With r2SCAN, we obtain for SnSi₆C (space group P4̄2m) (biaxial ε∥ = -2.4%, (001) plane) a strain energy per atom of 13.29 meV per atom and a half-trace of the in-plane stress tensor (compression negative) of -4.880 GPa.
Calculations on thortveitite (Sc2Si2O7) (space group C2/m) (-1.5% biaxial strain in the (100) plane) with r2SCAN+D3(BJ)-ATM yield a strain energy per atom of 4.252 meV per atom and a half-trace of the in-plane stress tensor (compression negative) of -3.983 GPa.
With optB88-vdW, we obtain for magnesium metasilicate (MgSiO₃) (space group C2/m) (+2.4% equibiaxial strain in (001), other strain components zero) a strain energy per atom of 11.19 meV per atom and a half-trace of the in-plane stress tensor (compression negative) of 6.940 GPa.
With PET-OMat-S (machine-learned potential), we obtain for TiSi₃C₄ (space group P3m1) (uniaxial strain ∥ [11̄00]: +1.6%) a strain energy per atom of 3.236 meV per atom and a stress along the uniaxial loading direction (positive for tension) of 5.731 GPa.
Calculations on Cd₃HgTe₄ (space group R3m) (+2.25% [11̄00] uniaxial strain, lateral dimensions fixed) with PET-OMat-S (machine-learned potential) yield a strain energy per atom of 3.136 meV per atom and a stress along the uniaxial loading direction (positive for tension) of 1.218 GPa.
With PET-OMat-S (machine-learned potential), we obtain for MgZn2SeTe2 (space group Imm2) (+6.75% shear strain between [100] and [010]) a strain energy per atom of 5.022 meV per atom and a shear stress of 0.838 GPa.
Calculations on RbMgH2F (space group P4/mmm) (+2.25% uniaxial strain along [110], other dimensions held) with r2SCAN+D4+SOC yield a strain energy per atom of 1.966 meV per atom and a stress along the uniaxial loading direction (positive for tension) of 2.017 GPa.
With PET-OMAD-S+D3(BJ) (machine-learned potential), we obtain for orthorhombic cesium lead bromide (space group Pnma) (uniaxial strain ∥ [100]: +1.2%) a strain energy per atom of 0.238 meV per atom and a stress along the uniaxial loading direction (positive for tension) of 0.185 GPa.